With r2SCAN+rVV10, we obtain for AuPrSb2 (P4/nmm, tetragonal) a permittivity at 633 nm (ε1) of 6.9 and a permittivity at 633 nm (ε2) of 23. With HSE, we obtain for GaO6SbSn (P-31c, trigonal) a calculated least direct gap of 3.00 eV, a calculated band gap with spin-orbit coupling of 3.01 eV and a calculated least direct gap with spin-orbit coupling of 3.01 eV. With r2SCAN+rVV10, we obtain for AsCl6PbRb (P312, trigonal) a distance to the next valence band of 0.20 eV. With r²SCAN, we obtain for BaCrOsO6 (P312) a mean Bader charge (Ba) of 1.72 e, a mean Bader charge (Cr) of 1.98 e, a mean Bader charge (Os) of 2.64 e and a mean Bader charge (O) of -1.06 e. With r²SCAN, we obtain for Ca2PtZn3Ge4 (P-4m2) a resistivity times mean free path along worst axis of 24.3 ×10⁻¹⁶ Ω m². With r²SCAN, we obtain for AlGa2Sc2 (P4/mbm, tetragonal) a states at the Fermi level per eV per atom of its element (Sc 3d) of 0.81, a states at the Fermi level per eV per atom of its element (Ga 4s) of 0.032, a states at the Fermi level per eV per atom of its element (Ga 4p) of 0.32 and a states at the Fermi level per eV per atom of its element (Al 3p) of 0.18. Calculations on Sr4ScV3O12 (I4/mmm) with r2SCAN+U yield a gap slope with pressure of -16.4 meV/GPa, a calculated gap slope with log volume of 2.90 eV, a log moment slope with log volume of 0.31 and a hydrostatic bulk modulus of 177 GPa. Calculations on CoFe5 (C2/m, monoclinic) with r²SCAN yield an energy of formation of -0.09 eV per atom. Calculations on Mg2Ag8Al (Immm) with r²SCAN yield a mean Bader basin volume (Mg) of 6.2 Å³, a mean Bader basin volume (Ag) of 21.6 Å³ and a mean Bader basin volume (Al) of 9.8 Å³. With r2SCAN with spin–orbit coupling, we obtain for AgF6InRb2 (Fm-3m, cubic) a valence spin splitting of 0.00 meV, a valence spin splitting coefficient α of 0.00 eV Å, a conduction spin splitting of 0.00 meV and a conduction spin splitting coefficient α of 0.00 eV Å. Calculations on KTlMoCl6 (P-31c) with r2SCAN+U+rVV10 yield a nearest neighbours (Mo–Cl) of 2.40 Å, a nearest neighbours (K–Cl) of 3.10 Å and a nearest neighbours (Tl–Cl) of 3.16 Å. With r²SCAN, we obtain for Mg2AlPaS6 (R3) an electron density of states mass of 2.7 m_e, an effective density of conduction states at 300 K of 1.1e+20 per cm³, a distance to the next conduction band of 0.07 eV, a hole mass of 1.8 m_e, a hole density of states mass of 5.5 m_e and an effective density of valence states at 300 K of 3.3e+20 per cm³.